First-principles data

crystal	space group	experiment	theory	remark	result
CeLuCu2O2Te2	P4mm	-	r2SCAN	-	net magnetization 0.12 μB/atom
Y4AuTe3	Cmmm	-	r2SCAN+rVV10	-	Fermi-level DOS including spin-orbit effects 0.57 per eV per atom
Na₂AgGdBr₆	#5	-	r2SCAN+rVV10	-	occupied Br 4p band centre relative to the VBM -2.16 eV
FeAlCrO4	C2/c	-	r2SCAN+U	-	elastic stiffness constant C44 112 GPa; elastic stiffness constant C55 111 GPa; elastic stiffness constant C66 112 GPa; elastic stiffness constant C15 9.4 GPa; elastic stiffness constant C25 16.0 GPa; elastic stiffness constant C35 16.2 GPa
Hf₂CTe	#160	-	r2SCAN	-	B_0 150 GPa
Rb₃DyTa₂O₈	#164	-	r2SCAN	-	effective mass of electrons 0.50 m₀
LiV3Co4Sb4	I-42m	-	HSE06	-	calculated min. direct gap 1.68 eV; calculated band gap in the presence of spin-orbit coupling 1.22 eV; calculated minimum direct band gap with spin-orbit coupling 1.65 eV
ScPd₂Al₂	#12	-	r2SCAN	-	plasma energy 4.02 eV; r.m.s. Fermi speed 5.50 ×10⁵ m/s; ρλ 17.3 ×10⁻¹⁶ Ω m²; minimum plasma energy ħω_p 3.37 eV; highest plasma frequency ω_p in any direction 5.00 eV; best-axis ρλ 11.7 ×10⁻¹⁶ Ω m²
Ba3CaBi2O9	P-3m1	-	r2SCAN	-	electron occupation of the 5p subshell per barium atom 5.9; occupied Ba 5p band centre relative to the VBM -10.73 eV; electron occupation of the 6s subshell per bismuth atom 0.9; occupied Bi 6s band centre relative to the VBM -8.37 eV; electron occupation of the 6p subshell per bismuth atom 1.1; occupied Bi 6p band centre relative to the VBM -3.63 eV
CaPd₃Bi₃	#12	-	r2SCAN	-	ΔE_f -0.44 eV/atom
TlCdO(PO₄)	#15	-	r2SCAN	-	electron occupation of the 3p subshell per phosphorus atom 1.1; occupied P 3p band centre relative to the VBM -4.95 eV; electron occupation of the 2p subshell per oxygen atom 5.0; occupied O 2p band centre relative to the VBM -2.72 eV
ZrI₂Cl	#38	-	r2SCAN+rVV10 shifted to the HSE06 gap	-	lowest photon energy with direct absorption coefficient α_dir ≥ 10 μm⁻¹ 1.16 eV; photovoltaic efficiency limit of a 0.5 μm film from direct optical transitions 21.1 %
rock-salt CdS	Fm-3m	CdS (P63mc): band gap = 2.41 eV	HSE06	-	calculated bandgap energy 1.23 eV
Y3Mo2N6	I4/mmm	-	r2SCAN	-	(ρλ)_max (worst transport axis) 94.9 ×10⁻¹⁶ Ω m²
FeNi₈Si₂	#71	-	r2SCAN	-	(ρλ)_max (worst transport axis) 23.0 ×10⁻¹⁶ Ω m²
BaSrCa₂Pd	#123	-	r2SCAN	-	electron occupation of the 5p subshell per barium atom 6.0; normalized first moment of the occupied Ba 5p projected density of states about E_F -14.05 eV; electron occupation of the 4d subshell per palladium atom 9.7; normalized first moment of the occupied Pd 4d projected density of states about E_F -3.01 eV
BaPd₂S₃	#92	-	r2SCAN	-	distance to the convex hull 18 meV/atom; cohesive energy per atom 4.29 eV/atom; density 5.17 g cm⁻³
PtCr₂O₆	#58	-	r2SCAN+U	-	electron occupation of the 5d subshell per platinum atom 7.5; normalized first moment of the occupied Pt 5d projected density of states about E_F -4.40 eV; electron occupation of the 3d subshell per chromium atom 3.9; normalized first moment of the occupied Cr 3d projected density of states about E_F -3.30 eV; electron occupation of the 2p subshell per oxygen atom 4.8; normalized first moment of the occupied O 2p projected density of states about E_F -4.00 eV
NaLiUS₃	#11	-	r2SCAN shifted to the HSE06 gap	-	n (λ = 589 nm, E at 29° to a) 2.15; refractive index at 31° from [001] at a wavelength of 589 nm 2.36; refractive index along the b axis at 589 nm 2.52
Ag2Se	Pnma	-	r2SCAN	-	electric field gradient (EFG) V_zz at selenium nuclei 9.40 ×10²¹ V/m²; asymmetry parameter of the electric field gradient at Se 0.70
MgScS₂	#166	-	r2SCAN	-	asymmetry parameter of the electric field gradient at S 0.00; S quadrupolar coupling magnitude 0.931 MHz; maximum sulfur nuclear quadrupole resonance (NQR) frequency 0.465 MHz
La₂Se₂S	#72	-	r2SCAN+SOC	-	spin splitting of the valence band 0.00 meV; k-linear spin-splitting coefficient of the valence band 0.00 eV Å; conduction-electron spin splitting 0.00 meV; spin-splitting parameter α of the conduction band 0.00 eV Å
Nb₁₂IrPt₃	#47	-	r2SCAN	-	imaginary part of the interband dielectric function at 3 eV 18; imaginary part of the interband dielectric function at 5 eV 12
Sc₁₁Mg₉Zn₄	#65	-	r2SCAN	-	average Bader volume of Sc 16.3 Å³; average Bader volume of Mg 20.8 Å³; average Bader volume of Zn 35.8 Å³
BaAuGe₂	#63	-	r2SCAN	-	electric field gradient (EFG) V_zz at barium nuclei 2.54 ×10²¹ V/m²; asymmetry parameter of the electric field gradient at Ba 0.68; Ba quadrupolar coupling magnitude 14.5 MHz; maximum barium nuclear quadrupole resonance (NQR) frequency 7.78 MHz
TbNiSb₂	#129	-	r2SCAN	4f levels left out	calculated bandgap energy 0.00 eV
TiFe6Si5	Immm	-	r2SCAN	-	N(E_F) 0.040 per eV per atom
Y₂Pd₂Al₃	#12	-	r2SCAN	-	plasma energy 3.78 eV; r.m.s. Fermi speed 4.36 ×10⁵ m/s; ρλ 17.1 ×10⁻¹⁶ Ω m²; minimum plasma energy ħω_p 2.80 eV; highest plasma frequency ω_p in any direction 4.56 eV; best-axis ρλ 12.5 ×10⁻¹⁶ Ω m²
K4U5O15(TeO3)2	P-1	-	r2SCAN shifted to the HSE06 gap	-	long-wavelength refractive index 1.89; clamped-ion dielectric permittivity ε(∞) 3.56; refractive index at a wavelength of 589 nm 1.93; long-wavelength Δn 0.082; refractive-index anisotropy at 589 nm 0.075; Abbe number 25
ScMg₂Au	#63	-	r2SCAN	-	hyperbolic bandwidth 0.00 eV; ⟨ε_2^inter⟩ (800–2500 nm) 44
AgAl₄	#87	-	r2SCAN	-	Ag–Al nearest-neighbor distance 2.82 Å
Sr2GaSbO6	P21/c	-	r2SCAN	-	electric field gradient (EFG) V_zz at strontium nuclei -2.55 ×10²¹ V/m²; asymmetry parameter of the electric field gradient at Sr 0.06; Sr quadrupolar coupling magnitude 18.8 MHz; maximum strontium nuclear quadrupole resonance (NQR) frequency 3.14 MHz; electric field gradient (EFG) V_zz at gallium nuclei -0.44 ×10²¹ V/m²; asymmetry parameter of the electric field gradient at Ga 0.86